Computed values

Formula; Space group; System; measured; Method; Remark; Result
V3C; Pnma, no. 62; -; -; rev-vdW-DF2; -; density of electronic states g(E) within roughly 0.4 eV on either side of the Fermi level 0.828 states/eV per atom
Sc4Ti4SiGe3; I4mm, no. 107; -; -; MS-PBEl; -; density of electronic states g(E) within roughly 0.4 eV on either side of the Fermi level 0.811 states/eV per atom
Cu2Sb-type MnAlGe; P4/nmm, no. 129; -; ordered moment = 1.7 μB (Cu2Sb type, for Mn, M(I) site); rev-vdW-DF2; -; "density of electronic states g(E) within roughly 0.4 eV on either side of the Fermi level 0.529 states/eV per atom; spin polarization P close to the Fermi level -17.96 %; largest single-site spin moment (m_max) 2.081 Bohr magnetons"
CeNi2Al3; P6/mmm, no. 191; neutral cerium vacancy, 36-atom cell; -; DFT (r2SCAN); -; density of electronic states g(E) within roughly 0.4 eV on either side of the Fermi level 1.261 states/eV per atom
V3CoGaSe8; R3m, no. 160; -; -; DFT (PBEsol); doubtful: the average over energy may be far from the value at the Fermi level itself, and can even change the other way; "density of electronic states g(E) within roughly 0.4 eV on either side of the Fermi level 0.561 states/eV per atom; spin polarization P close to the Fermi level -18.46 %"
ZrTiSn; P4/nmm, no. 129; tantalum substituting for zirconium, 1 in 8; -; DFT (PBEsol); -; density of electronic states g(E) within roughly 0.4 eV on either side of the Fermi level 0.894 states/eV per atom
HfTi3Al2C2; P3m1, no. 156; -; -; hybrid DFT (HSE06); -; density of electronic states g(E) within roughly 0.4 eV on either side of the Fermi level 0.266 states/eV per atom
YAu4Sn; P4/mmm, no. 123; neutral tin vacancy, 24-atom cell; -; DFT (PBEsol); -; density of electronic states g(E) within roughly 0.4 eV on either side of the Fermi level 0.385 states/eV per atom